First-principles data

Within r²SCAN+rVV10, KGaHfCl6 in P-31c is found to have a conduction-band effective mass of 1.50 m_0.